DFT results

compound, symmetry, system, functional, remark, result
LiTiRhPb, F-43m, +0.5% uniaxial strain along [001], MS-B86bl, -, computed smallest valence-to-conduction band gap at the same k-point 1.472 eV
Pb4CdSe5, No. 166, -, DFT (r2SCAN), -, volume 28 A^3/atom
MoCu2Al, P2/m, on the lattice of TiCu2Al, DFT (r2SCAN), -, computed VBM–CBM gap 0.0 eV
Zr3C2, No. 167, -, DFT (r2SCAN), -, bulk resistivity at room temperature 61 micro-ohm cm
CuAgGa2S2Se2, P1, on the lattice of CuAgIn2S2Se2, MACE-MPA-0 (machine-learned potential), without LO-TO splitting, highest phonon wavenumber at q = 0 (without LO–TO splitting) 247 1/cm
Pd2CuIn, No. 123, -, DFT-PBEsol, -, heat of formation -0.4 eV atom⁻¹
Cu2GeS2Se, Imm2, -, rev-vdW-DF2, doubtful: it includes the strain energy of another functional's geometry, heat of formation -0.4 eV atom⁻¹
In3YSb2Se6, No. 8, -, DFT-PBEsol, without LO-TO splitting, highest phonon wavenumber at q = 0 (without LO–TO splitting) 184 1/cm
Cu7AgP4, No. 215, -, DFT-PBEsol, -, bulk modulus B 134 GPa
SrIn2S4, I422, -, hybrid DFT (HSE06), -, effective mass of electrons 0.28 m₀
Hf2TiSiC4, No. 156, -, rSCAN, -, volume 14 A^3/atom
LuRuIn5, No. 123, -, WC, -, volume 22 A^3/atom
SrMgGa2Al, No. 119, -, DFT (r2SCAN), -, ρλ product along [001] 37.79 10⁻¹⁶ Ω m²
MgScIrSi, No. 216, -, DFT (LDA), -, effective mass of electrons 0.33 m₀
Cs2AuPbF6, No. 225, -, SevenNet-l3i5 (machine-learned potential), without LO-TO splitting, highest phonon wavenumber at q = 0 (without LO–TO splitting) 380 1/cm
Pb2Fe2OS2F2, No. 139, -, DFT (LDA), -, computed VBM–CBM gap 0.0 eV
VCo3, Pm-3m, -, DFT-PBEsol, -, computed VBM–CBM gap 0.0 eV
AlLaZnIn2, No. 119, -, r2SCAN+SOC, -, computed VBM–CBM gap 0.0 eV
Sr2RhZn, No. 160, -, DFT-PBEsol, -, heat of formation -0.3 eV atom⁻¹
Ca2CuAuO4, P4/mmm, -, optB86b-vdW, doubtful: it includes the strain energy of another functional's geometry, heat of formation -1.8 eV atom⁻¹
HfZrTiTe5S, No. 1, -, rVV10, -, heat of formation -0.9 eV atom⁻¹
ordered KNa0.5Li0.5S0.5Se0.5, No. 25, -, HSE12s, -, computed smallest valence-to-conduction band gap at the same k-point 3.512 eV
Cd2Hg3Te5, R3m, "-3% biaxial strain in the (0001) plane, other dimensions held", DFT-PBEsol, -, "elastic strain energy 20.16 meV per atom; average in-plane normal stress (+ tensile, − compressive) -3.341 GPa"
Sc2LaNi, P4mm, -, DFT (r2SCAN), -, ρ0λ within the basal plane 12.58 10⁻¹⁶ Ω m²; ρλ product along [001] 24.20 10⁻¹⁶ Ω m²